Calculated properties

When orthorhombic NaAuNpSe₃ [Cmcm, orthorhombic] is calculated with r²SCAN+rVV10 shifted to the HSE06 gap, the theoretical energy difference ΔE (absorption onset minus band gap) is 0.47 eV, the E_onset (direct absorption, α = 10/μm) is 1.95 eV, the α_dir(589 nm) is 13 per μm and the η_max of an ideal 0.5 μm thick solar cell (direct transitions only) is 19.8 %.

When tetragonal Eu₃Rh₂B₂N₃ [I4/mmm, tetragonal] is calculated with DFT-r2SCAN, the magnetisation μ0M is 1.60 T and the spin polarization at EF is 86 %.

We ran r²SCAN+rVV10 on tetragonal Ba₄Sb₂F [I4/mmm, tetragonal] and found that its shortest Ba–F bond length is 2.61 Å and its shortest Ba–Sb bond length is 3.45 Å.

We ran DFT-r2SCAN on monoclinic CuAgAu₃ [C2/m, monoclinic] and found that its Im ε_inter at ħω = 3 eV is 6.9 and its Im ε_inter at ħω = 5 eV is 4.4.

When triclinic C₁₁H₁₄O₃ [P1, triclinic] is calculated with r²SCAN+rVV10, the 2p orbital population per C atom (occupied states) is 2.8, the barycentre of the filled part of the C 2p band referenced to the valence band edge Ev is -4.54 eV, the 1s orbital population per H atom (occupied states) is 0.7, the barycentre of the filled part of the H 1s band referenced to the valence band edge Ev is -4.94 eV, the 2p orbital population per O atom (occupied states) is 4.5 and the barycentre of the filled part of the O 2p band referenced to the valence band edge Ev is -3.49 eV.

We ran r²SCAN+rVV10 on KAuTe [P63/mmc] and found that its L* is 56, its a* is 1, its CIELAB b* is -3 and its CIELAB chroma C* is 3.

When orthorhombic Sr₃Pt₂Sn₇ [Cmmm, orthorhombic] is calculated with DFT-r2SCAN, the shortest Pt–Sn bond length is 2.62 Å and the shortest Sr–Sn bond length is 3.36 Å.

We ran r²SCAN+rVV10 on Cs3As [P63cm] and found that its bulk modulus K is 11 GPa.

We ran DFT-r2SCAN on Mg4Pd15Bi [P4/mmm] and found that its density of states at the Fermi level is 0.77 per eV per atom.

We ran DFT-r2SCAN on hexagonal SrNi₃Ge₂ [P6₃/mmc, hexagonal] and found that its magnitude of e²qQ/h at the Ge site is 8.21 MHz and its highest-frequency Ge NQR line is 1.37 MHz.

We ran r²SCAN+U on tetragonal Fe₂IrO₆ [P4₂/mnm, tetragonal] and found that its volume dependence of the magnetic moment, ∂ln m/∂ln V is 0.15 and its bulk modulus B is 201 GPa.

When Rb2PmYSe4 [P2/m] is calculated with r²SCAN+rVV10, the electron effective mass m* is 0.55 mₑ.

When orthorhombic MgRu₅Ga₆ [Immm, orthorhombic] is calculated with DFT-r2SCAN, the shortest Ru–Ga bond length is 2.53 Å and the shortest Mg–Ga bond length is 2.74 Å.

When hexagonal U₃TiSb₅ [P6₃/mcm, hexagonal] is calculated with r²SCAN+rVV10, the magnetisation μ0M is 0.42 T and the spin polarization at EF is 50 %.

We ran r²SCAN+rVV10 on monoclinic Sn₄AsTeSe₂ [P2/m, monoclinic] and found that its ħω_p is 4.18 eV, its vF,rms is 7.60 ×10⁵ m/s, its ρ·λ is 22.7 ×10⁻¹⁶ Ω m², its plasma frequency along the direction where it is lowest is 3.84 eV, its largest principal plasma frequency is 4.37 eV and its product of resistivity and electron mean free path along the most favourable axis is 20.4 ×10⁻¹⁶ Ω m².

When monoclinic ScZrAu₂ [Pm, monoclinic] is calculated with DFT-r2SCAN, the absorption cross section per particle volume (C_abs/V) for a small sphere immersed in water, 400 to 700 nm is 19 μm²/μm³ and the absorption cross section per particle volume (C_abs/V) for a small sphere immersed in water, 700 to 1350 nm is 5.3 μm²/μm³.

We ran DFT-r2SCAN on orthorhombic LuNiSi₃ [Cmmm, orthorhombic] and found that its 3p orbital population per Si atom (occupied states) is 2.9 and its normalized first moment of the occupied Si 3p projected density of states about EF is -4.14 eV.

We ran r²SCAN+rVV10 on monoclinic C₁₃H₁₀BF₂N₃ [Cc, monoclinic] and found that its formation energy from the elements is -0.30 eV/atom.

We ran r²SCAN shifted to the HSE06 gap on monoclinic Ag₅SbO₅ [C2/m, monoclinic] and found that its long-wavelength refractive index is 2.64, its electronic part of the relative permittivity (εel) is 6.97, its n at 589 nm is 2.59, its long-wavelength refractive-index anisotropy is 0.072, its birefringence (λ = 589 nm) is 0.357 and its E_onset (direct absorption, α = 1/μm) is 1.17 eV.

We ran DFT-r2SCAN on RhPdGaAl [P4mm] and found that its reflectance (λ = 450 nm) is 35 %, its reflectance (λ = 550 nm) is 44 %, its reflectance (λ = 633 nm) is 51 % and its reflectance (λ = 650 nm) is 53 %.

When tetragonal Sr₂CuRhO₆ [I4/m, tetragonal] is calculated with DFT-r2SCAN, the ε1 at 633 nm is -1.0 and the Im(ε) at 633 nm is 10.

We ran r²SCAN+rVV10 on NiRhTe4 [C2/m] and found that its 5p orbital population per Te atom (occupied states) is 4.1 and its normalized first moment of the occupied Te 5p projected density of states about EF is -3.44 eV.

We ran r²SCAN+rVV10 on rhombohedral La₄S₃ [R3̄m, rhombohedral] and found that its shortest La–S bond length is 2.91 Å.

We ran DFT-r2SCAN on HfTiCu2Sn4 [P4mm] and found that its L* is 79, its a* is 1, its CIELAB b* is 0.00 and its CIELAB chroma C* is 1.

We ran DFT-r2SCAN on cubic V₆CoAu [Pm3̄, cubic] and found that its absorption cross section per particle volume (C_abs/V) for a small sphere immersed in water, 400 to 700 nm is 11 μm²/μm³ and its absorption cross section per particle volume (C_abs/V) for a small sphere immersed in water, 700 to 1350 nm is 2.7 μm²/μm³.

We ran DFT-r2SCAN on orthorhombic La₆ZnGa₅ [Immm, orthorhombic] and found that its maximum ρλ over the transport axes is 25.5 ×10⁻¹⁶ Ω m².

We ran DFT-r2SCAN on Tl2GaF8 [C2/m] and found that its 6s orbital population per Tl atom (occupied states) is 0.9, its normalized first moment of the occupied Tl 6s projected density of states about EF is -5.71 eV, its 6p orbital population per Tl atom (occupied states) is 0.5, its normalized first moment of the occupied Tl 6p projected density of states about EF is -5.78 eV, its 4s orbital population per Ga atom (occupied states) is 0.4 and its normalized first moment of the occupied Ga 4s projected density of states about EF is -8.32 eV.

We ran DFT-r2SCAN on tetragonal K₄Cu₃Cl₁₀ [I4/mmm, tetragonal] and found that its bulk modulus K is 34 GPa.

When triclinic C₂₅H₂₈N₂O₁₂S₂ [P1, triclinic] is calculated with DFT-HSE06, the theoretical minimum direct band gap is 3.46 eV and the theoretical Eg (with SOC) is 3.43 eV.

When tetragonal SrCaZn₂F₈ [I4̄, tetragonal] is calculated with DFT-r2SCAN, the electron effective mass m* is 0.58 mₑ.

When orthorhombic LaIn₂Sn₂ [Cmcm, orthorhombic] is calculated with DFT-r2SCAN, the mean Bader charge on lanthanum atoms is 1.30 e, the mean Bader charge on indium atoms is -0.13 e and the mean Bader charge on tin atoms is -0.52 e.

When monoclinic Zr₂GaSb [P2₁/m, monoclinic] is calculated with DFT-r2SCAN, the density of states at the Fermi level is 0.34 per eV per atom.